First-principles data

When a Zn atom (bonded to 4 O; 2.72 Å from the defect) at interstitial H (charge +1; as a hydroxyl; nearest metals Ga at 2.4 Å, Zn at 2.4 Å, Zn at 2.4 Å, Zn at 2.7 Å and Zn at 2.9 Å) in gallium zinc oxide (amorphous, 1 Ga per 2 Zn) is calculated with LAK on r²SCAN geometries (remark: such values missed their lab check; a learned potential made the glass; includes a lasting rearrangement of the glass), the ⁶⁷Zn quadrupolar coupling constant C_Q is 31.4 MHz. When the reaction Ta-O + H2O → Ta-OH + H-O of one molecule with one Ta-O bond in amorphous Ta2O5 (at one 1.92 Å bond picked for a low product, with the attacked Ta bonded to 6 O, and the leaving O to 2 Ta at an angle of 143° to the bond) is calculated with transition-state theory on r²SCAN+rVV10 (remark: not checked against measurements; a learned potential made the glass; other bonds change too; may be several orders of magnitude too high; the search is unsure in glasses with a metal; the attacked bond doesn't fully break; no tunnelling or back reaction), the log₁₀ of the pseudo-first-order rate constant per bond in s⁻¹, in equilibrium with gas at 1 bar and 25 °C is -6.4. We ran r²SCAN ΔSCF on Mo substituting for Zn (MoZn) in zinc(II) oxide (charge +4, atom: Zn with 4 O at 1.90 to 2.37 Å, 3.3 Å from the defect) (remark: such values missed their lab check, which had only other elements) and found that its Zn 2p XPS chemical shift relative to the defect-free host is 2.05 eV, its initial-state contribution to the Zn 2p core-level shift relative to the perfect crystal is 2.15 eV and its core-hole screening component of the zinc 2p XPS chemical shift vs. the defect-free crystal is -0.10 eV. When substitutional Si on W sites at the (112)[1-10] symmetric tilt grain boundary of C11b-WSi2 (areal concentration: one antisite defect in every 0.82 nm²) is calculated with RPBE (remark: not checked against measurements; the antisite atom relaxes over 1 Å off that site), the lowest segregation energy, referenced to a substitutional site in bulk WSi2 (negative values favour segregation) is -2.50 eV. We ran r2SCAN on 3C-SiC (F-43m) with P on 1.56% of the C sites (7.6×10²⁰ cm⁻³) (periodic array of neutral dopants, at the undoped r2SCAN lattice) (remark: not checked against measurements) and found that its Δ_SOC(E_F − E_C) for the undoped host with rigid bands at the same electron concentration n is 0.000 eV. We ran ωB97X-D3(BJ) on gaseous AlMe2(OSiMe3) (name: dimethyl(trimethylsiloxo)aluminium) and found that its zero-point energy is 5.108 eV. When Y replacing a host Hf atom at the head-to-tail 90° domain wall lying in the (011) plane of orthorhombic Hf0.5Zr0.5O2 (Pca2_1, No. 29) (a twin that exchanges b and c, by the operation (a,c,b), cations ordered in planes that alternate along a, charge -1, defect at (0, 0, 0) of the non-polar parent's cell, one defect per 75 Å² of wall, wall moving with oxygen staying in its cation tetrahedron) is calculated with r²SCAN+rVV10 (remark: not checked against measurements; the periodic cell distorts the wall's potential step; uncorrected for its images' field, which can attract the wall), the activation energy of the single wall step that crosses the defect, taken in the easier direction is 0.001 eV, the migration barrier for the domain-wall step through the defect, harder direction is 0.203 eV, the overall energy barrier for the domain wall to pass the defect, easier direction is 0.264 eV and the overall migration barrier of the domain wall past the defect in the harder direction is 0.336 eV. When polar orthorhombic (Pca21) ZrO2 with Y on 3.12% of the cation sites, Sc on 3.12% of the cation sites and compensating vacancies on 1.56% of the O sites (stress-free, one quasi-random Zr30YScO63 cell) is calculated with r²SCAN+rVV10, the effective number of nearest neighbors of Y is 6.8, the mean Y bond length is 2.266 Å, the effective number of nearest neighbors of Zr is 6.7, the mean Zr bond length is 2.144 Å, the effective number of nearest neighbors of Sc is 5.8 and the mean Sc bond length is 2.117 Å. We ran r²SCAN+rVV10 on In-substituted wurtzite AlN (33.3% cation-site substitution) ((0001) epitaxial film, biaxial strain of -2%, alloy modelled by one Al32In16N48 SQS, spatially uniform P reversal passing through hexagonal BN-like layers) and found that its volume per cation site at the transition state is 23.29 Å³, its c/a ratio in the transition-state geometry is 1.677 and its calculated bandgap energy (at the transition state) is 2.10 eV. When Be at a substitutional site (BeSi) in elemental silicon (charge -1, spin 1/2, about C3v symmetry, nucleus: Si with 4 Si at 2.36 Å, 7.6 Å from the atom with the most spin, mean of 3 alike) is calculated with HSE06 (remark: probably depends on the cell's size; the isotropic part lacks core polarization), the smallest-magnitude principal value of the ²⁹Si hyperfine tensor is -0.84 MHz, the intermediate-magnitude principal value of the ²⁹Si hyperfine tensor is -1.06 MHz and the ²⁹Si A-tensor eigenvalue of greatest magnitude is -5.26 MHz. When a polar o-phase (Pca21) HfO2 (010) film with 6 layers of metal ions and vacuum on both sides (polar axis ∥ c, double-sided NH3 adsorption at 1 per 26 Å² per face) is calculated with r²SCAN+rVV10 (remark: not checked against measurements; sensitive to the arrangement of H; the k-mesh can miss a band edge), the E_vac − E_CBM(bulk) averaged over both faces is 0.78 eV. When an In atom (bonded to 4 O and 1 H; to 5 O without the defect; 1.97 Å from the defect) at an O vacancy holding one H (charge -1; as H on metal; the missing O was bonded to 1 In and 2 Zn; nearest metals Zn at 1.9 Å, In at 2.2 Å, Zn at 2.4 Å, Ga at 3.0 Å and Zn at 3.5 Å) in amorphous InGaZnO4 is calculated with LAK on r²SCAN geometries (remark: such values missed their lab check, which had only other elements; a learned potential made the glass; metals trap two of the electrons, and in HSE06 such forms are almost never as stable as charge +1), the ¹¹⁵In quadrupolar coupling constant C_Q is -161 MHz.